First-principles data

compound	case	method	remark	¹⁷O quadrupole coupling constant (C_Q) [MHz]	electric field gradient asymmetry parameter
amorphous InGaZnO4 with a low mass density of 5.24 g cm⁻³	O atom (bonded to 2 In and 1 Zn; 3.02 Å from the defect) at an O vacancy holding two H (charge 0; as two H on metals; the missing O was bonded to 2 Ga and 1 Zn; nearest metals Ga at 1.9 Å, Zn at 2.1 Å, Ga at 2.2 Å, In at 3.4 Å and Ga at 3.7 Å)	r2SCAN meta-GGA	such values missed their lab check; a learned potential made the glass	3.27	0.70